Simulation summary

Compound, System, Functional, Remark, Result
Al–P oxidation by H2O2(aq) in AlP modeled as the Al(OH)2(H2O)-PH2 cluster, "3 additional explicit water molecules, 1 M etchant, stepwise oxidation", ωB97M-V/C-PCM//B3LYP-D4, "this method missed its lab check; probably too high, as this functional overestimates saddles with a long O-O bond; includes the metal's uptake of water; the metal may hold too few waters", "Gibbs energy of the fourth transition state relative to the separated reactants (P-O forms, Al-P breaks, O-O breaks and H transfer, 25 °C) 15.3 kJ/mol"
the aqueous cleavage of the Ge-O bond of GeF3-OSi(OH)3 (a cluster model of a silicate of Ge) by H3PO4, "3 further explicit waters, etchant at 1 mol/L, associative path", ωB97M-V/SMD//B3LYP-D4, "this method missed its lab check; in ωB97M-V/SMD it lies below a neighboring minimum, so is no barrier from that side", "ΔG(TS4) vs. separated reactants (H transfer, 25 °C) -41.2 kJ mol⁻¹; ΔG(TS5) vs. separated reactants (H transfer, 25 °C) -34.7 kJ mol⁻¹"
HF-mediated Si–O bond scission in aqueous SiF3-OAl(OH)2(H2O) (a molecular model of aluminum silicate), "explicit solvation by 3 further H2O, 1 mol dm⁻³ etchant, by an associative mechanism", PBE0-D3(BJ)/SMD//B3LYP-D4, "this method missed its lab check; in ωB97M-V/SMD it lies below a neighboring minimum, so is no barrier from that side; includes the metal's uptake of water; the metal may hold too few waters; forms with a further bridge, which can be much lower, were left out", "ΔG(TS4) vs. separated reactants (H transfer, 25 °C) -17.5 kJ mol⁻¹"
attack of NH3(aq) that breaks the Si–N bond of Si(NH2)3-NH2 (a cluster representing silicon nitride), "explicit solvation by 3 further H2O, 1 mol dm⁻³ etchant, by an associative mechanism", DLPNO-CCSD(T)/CBS//B3LYP-D4 plus ωB97M-V/SMD solvation, "this method missed its lab check; in ωB97M-V/SMD it lies below a neighboring minimum, so is no barrier from that side", "ΔG(TS4) vs. separated reactants (Si–N cleavage, 25 °C) 59.3 kJ mol⁻¹"